Calculated properties

When V2O5 (Pmmn) is measured, the formation enthalpy is -373 kcal/mol (298 K). r²SCAN0 predicts that alpha-V2O5 in Pmmn has an enthalpy of formation of -2.5 eV/atom.

r²SCAN+rVV10 gives Sr4PaN4 in C2/m an enthalpy of formation of -1.2 eV/atom.

r2SCAN gives Sm₂CF₂ in P-3m1 an enthalpy of formation of -2.6 eV/atom.

r²SCAN+rVV10 predicts that (O₂)RhF₆ in P-1 has an enthalpy of formation of -1.2 eV/atom.

As measured, TiSi2 (Fddd) has a formation enthalpy of -42.9 kcal/mol (orthorhombic). r²SCAN0 predicts that C54 TiSi2 in Fddd has an enthalpy of formation of -0.5 eV/atom.

r²SCAN+rVV10 gives Cs2LiNpCl6 in Fm-3m an enthalpy of formation of -2.4 eV/atom.

r²SCAN0 gives C14 TiCr2 in P63/mmc an enthalpy of formation of 0.3 eV/atom.

r2SCAN gives CeSm₅N₆ in C2/m an enthalpy of formation of -1.7 eV/atom.

r²SCAN+rVV10 gives CsUS₂ in P6₃/mmc an enthalpy of formation of -1.8 eV/atom.

Experiment gives ZnSb (Pbca) a formation enthalpy of -3.5 kcal/mol, or -0.0759 eV/atom (298 K). AM05 predicts that orthorhombic ZnSb has an enthalpy of formation of 0.0 eV/atom.

r²SCAN+rVV10 predicts that Cs₃Ge₂H₄ in C2/c has an enthalpy of formation of -0.2 eV/atom.

r2SCAN gives Pu₂N₂Se in P-3m1 an enthalpy of formation of -1.7 eV/atom.